Simulation summary

Formula	Symmetry	Case	Method	Remark	Result
4H-silicon carbide	P63mc	Mn-on-C substitution, 4H polytype, quasi-cubic (k) C site, charge +1, 2 unpaired electrons, Mn relaxed off the site, like an interstitial beside a vacancy, no free-carrier scattering, 1e20 defects/cm³, averaged over directions	r²SCAN + T-matrix and Boltzmann transport	this method missed its lab check on dopants that give free carriers; leaves out scattering by the defect's spin or reorientation	lattice thermal conductivity at 300 K (with only the defect's mass change) 239 W/(m K)
β-Si3N4	P63/m	Hf on Si's site, charge -2, no free-carrier scattering, 1e20 defects/cm³, averaged over directions	PBEsol (partly with r²SCAN force constants) + T-matrix and Boltzmann transport	the same calculation in r2SCAN missed its lab check on dopants that give free carriers; this method makes the pure crystal's conductivity far too high	lattice thermal conductivity at 300 K (with only the defect's mass change) 59.2 W/(m K)
zinc oxide	-	Al interstitial defect, charge +3, no free-carrier scattering, 1e20 defects/cm³, averaged over directions	r²SCAN + T-matrix and Boltzmann transport	this method missed its lab check on dopants that give free carriers; the defect's scattering is probably a little low; rough, as an atom is too loosely held to be harmonic; its structure depends on the supercell's size	lattice thermal conductivity at 300 K (with only the defect's force-constant change, as if it had no mass) 19.4 W/(m K)
zincblende boron nitride	-	Si interstitial defect, charge +2, no free-carrier scattering	PBEsol (partly with r²SCAN force constants) + T-matrix and Boltzmann transport	the same calculation in r2SCAN missed its lab check on dopants that give free carriers; the defect's scattering is probably a little low; rough, as it's largely extrapolated to long waves; from a small supercell, whose images affect the defect strongly	lattice thermal conductivity at 300 K (1e21 defects/cm³) 62.3 W/(m K)